DFT results

formula & symmetry & case & functional & remark & result \\
\hline
ZnIn2O2Se2 & C2 & - & HSE06 & - & mean distance between the oxygen site and the 3 closest atoms 2.069 angstrom \\
BaSr2SnN & P4/mmm & - & MACE-MPA-0 (machine-learned potential) & - & lowest Γ-point phonon frequency excluding acoustic modes (imaginary reported as negative) 25.66 cm^-1 \\
Ti3Nb2Pd & P4/mmm, no. 123 & - & LDA (VWN) & - & electronic density of states near the Fermi level (within about 0.2 eV) 1.280 states/eV per atom \\
Pd4ZnGaP & P4/mmm, no. 123 & - & r2SCAN-L & - & V/N 15.1 Å3/atom \\
Al2PAs & P-4m2, no. 115 & -3% biaxial strain in the (110) plane & PBEsol & - & V/N 20.9 Å3/atom \\
chalcopyrite zinc silicon nitride & - & - & MS0 & - & directionally averaged hole effective mass (harmonic mean) 1.189 mₑ \\
La3AlO & Pm-3m, no. 221 & on the lattice of La3SnO & r2SCAN & - & polarization-averaged intraband plasma energy 3.811 eV; direction-averaged ρλ 18.95 10⁻¹⁶ Ω m² \\
Pd4S & P-421c & +3.6% uniaxial strain along [100], other dimensions held & PET-OMat-S (machine-learned potential) & - & lowest Γ-point phonon frequency excluding acoustic modes (imaginary reported as negative) 34.24 cm^-1 \\
TiZr2S3Se3 & P3m1, no. 156 & - & LDA+SOC & doubtful: the gap is so narrow that the bands may be crossed or inverted & theoretical min. direct gap 0.105 eV \\
TaW5Nb2 & I4/mmm, no. 139 & on the lattice of TaW5Mo2 & r2SCAN+SOC & - & electronic density of states near the Fermi level (within about 0.2 eV) 0.416 states/eV per atom \\
LaAu4In2 & I4/mmm & - & r2SCAN+SOC & - & theoretical band gap 0.00 eV \\
Ti3LiAl2 & Cmmm, no. 65 & - & r2SCAN & - & V/N 16.1 Å3/atom \\
MgCdZn2S4 & I-42m, no. 121 & - & PET-MAD-S 1.6+D3(BJ) (machine-learned potential) & - & lowest Γ-point phonon frequency excluding acoustic modes (imaginary reported as negative) 76.96 cm^-1; lattice thermal conductivity at 300 K, averaged over x, y and z 11.21 W m-1 K-1; κ_L (⊥ c, 300 K) 11.78 W m-1 K-1; c-axis lattice thermal conductivity at 300 K 10.09 W m-1 K-1; directionally averaged lattice thermal conductivity at 300 K without isotope scattering 11.67 W m-1 K-1 \\
MnCo2CuN & P4/mmm, no. 123 & - & LDA & doubtful & formation energy per atom -0.20 eV atom⁻¹ \\
Cu2Br3Cl & Pm, no. 6 & - & rVV10 & without LO-TO splitting & highest Γ-point phonon frequency 258 cm^-1 \\
Ga2AlNAs2 & I-4m2 & at 2.5 GPa & r2SCAN & - & V/N 18.0 Å3/atom \\
CsErS2 & R-3m, no. 166 & - & SevenNet-0+D3(BJ) (machine-learned potential) & without LO-TO splitting & highest Γ-point phonon frequency 267 cm^-1 \\
AsGaO2S & P4mm & - & MGGAC & - & electron effective mass m* 0.27 mₑ \\
FeNi2Cu & P4/mmm, no. 123 & - & PET-OMat-S (machine-learned potential) & - & lowest Γ-point phonon frequency excluding acoustic modes (imaginary reported as negative) 147.0 cm^-1 \\
HfZrAuCu & Cmm2, no. 35 & - & vdW-DF-cx & - & theoretical band gap 0.00 eV \\
SrZnCdGeSi & C2, no. 5 & - & PBEsol & - & electronic density of states near the Fermi level (within about 0.4 eV) 0.272 states/eV per atom; highest Γ-point phonon frequency of the simulation cell 340.7 cm^-1 \\
MgZn3S3Te & Pmn21, no. 31 & - & PBEsol & without LO-TO splitting & highest Γ-point phonon frequency 346 cm^-1 \\
CaCu2SiS4 & I-42m, no. 121 & +1.6% uniaxial strain along [100], other dimensions held & LDA & - & lowest Γ-point phonon frequency excluding acoustic modes (imaginary reported as negative) 58.64 cm^-1 \\
Y3PtZn2 & P4/mmm, no. 123 & - & HSE06 & without LO-TO splitting & highest Γ-point phonon frequency 186 cm^-1 \\